First-principles data

Within r2SCAN ΔSCF on HSE06 geometries, a Si atom (bonded to 4 O at 1.59 to 1.68 Å; 2.8 Å from the defect's centre; 3.6 Å into the amorphous SiO2 from the interface) at an O vacancy (charge +2; 2.9 Å into the amorphous SiO2 from the interface) in a stack of amorphous SiO2 on amorphous InGaZnO4 (model 2) (remark: atoms' shifts narrowly missed their lab check; one small model of the interface; includes a wider rearrangement of the stack; atoms move off their sites; the frozen core made Si's shifts 12% too large in test molecules) is found to have a Si 2p binding energy shift relative to the average inside the defect-free amorphous SiO2 of 0.99 eV.
The etch step (*Si)2(*SiF)CF + F(g) → (*Si)2CF2 + *SiF• (F• breaking the C-Si dimer bond, from the C side; C in place of the reacting Si atom) on Si(100)-(2×1), with one F on each dimer atom (1.18 nm² cell) was studied in HSE06-D3(BJ)//r2SCAN+rVV10 (remark: not checked against measurements), where its reaction energy ΔE = E(product) − E(separated reactants), most favorable site found equals -2.46 eV.
Within r2SCAN+rVV10, the reaction O-ZnEt* + H2O → O-Zn(OH)* + C2H6 (co-reactant's ligand exchange; following O-H* + ZnEt2 → O-ZnEt* + C2H6; the grafted Zn is bonded to one O and two OH of the surface) on hydroxylated α-Al2O3(0001), with 15.3 bridging OH per nm² (simulation box cross-sectional area: 1.37 nm2) (remark: the reference surface relaxed to a lower form) is found to have a TS bond length of the new H-C bond of 1.41 angstrom, a TS bond length of the new Zn-O bond of 2.10 angstrom, a saddle-point distance R(O···H) of the bond broken in the reaction of 1.29 angstrom, a saddle-point distance R(Zn···C) of the bond broken in the reaction of 2.15 angstrom and a lower bound for the imaginary frequency ν‡ at the saddle point of 1303 1/cm.
A Si atom (bonded to 3 C at 1.88 Å and 1 Si at 2.15 Å; bonded to the added Si; 6.8 Å into the 4H-SiC from the interface) at Si on C's site (charge 0; 6.8 Å into the 4H-SiC from the interface) in a stack of SiO2/4H-SiC(11-20) stack was studied in PBEsol ΔSCF on HSE06 geometries (remark: atoms' shifts narrowly missed their lab check; one small model of the interface; the frozen core made Si's shifts 12% too large in test molecules), where its Si 2p chemical shift relative to the same atom in the absence of the defect equals -0.66 eV, its initial-state contribution to the Si 2p core-level shift relative to the same atom without the defect equals -0.50 eV and its final-state (screening) contribution to the Si 2p binding energy shift relative to the same atom in the defect-free structure equals -0.16 eV.
Within DD-PBE0 on HSE06 geometries, Ca on Ga's site in wurtzite GaN in P63mc (charge +1, spin 1, about Cs symmetry, nucleus: N with 3 Ga at 1.96 to 1.98 Å and 1 Ca at 2.26 Å, with the most spin, mean of 2 alike) is found to have an isotropic ¹⁴N hfcc of 11.6 MHz, an axial part b of the ¹⁴N hyperfine interaction (A∥ = a_iso + 2b) of 16.3 MHz, a quadrupolar coupling constant C_Q for nitrogen-14 of 3.41 MHz and a N↑ − N↓ in the atom's Voronoi cell of 0.686 electrons.
Cd on In's site in bixbyite In2O3 in Ia-3 (on the In site with 6 O neighbours at a mean 2.19 Å, net spin 2 μB at charge +1 and 1 μB at charge 0) was studied in HSE06 (remark: the same atoms are lower as another defect; the host also self-traps holes; such energies were too low in their lab check), where its Franck-Condon photoionization energy for hole release from charge +1 equals 1.16 eV.
Within r2SCAN+rVV10, Lu-substituted polar orthorhombic Hf0.5Zr0.5O2 with Lu on 6.25% of cation sites and 1.56% of the O sites vacant to compensate it (-2% biaxially strained (001) film, disorder represented by a single Hf15Zr15Lu2O63 SQS, concerted polarization flip via Pbcm as the oxygens pass between cations from one side of their plane to the other) (remark: not checked against measurements) is found to have an energy barrier for polarization reversal of 135.5 meV per formula unit, an energy difference between the reversed and initial states at fixed dopant positions of 2.5 meV per formula unit and a ferroelectric polarization P_s along c, half of the total reversal 2P_s of 65.7 μC cm⁻².
Ba/Nb co-doped tetragonal ZrO2 (P42/nmc) with 6.25% Ba and 12.5% Nb on the cation sites (fully relaxed, single Zr26Nb4Ba2O64 SQS) was studied in HSE06 (remark: the same calculation in r2SCAN+rVV10 missed its lab check; the tetragonal cell is distorted, and is tetragonal only on average; the cell is held, and may deform if free), where its tr(ε^S)/3 (static, relative) equals 29.9, its lowest principal static dielectric constant at constant strain equals 18.2, its median principal value of the static relative permittivity tensor, constant strain equals 26.5 and its largest eigenvalue of the static dielectric tensor at fixed strain equals 44.9.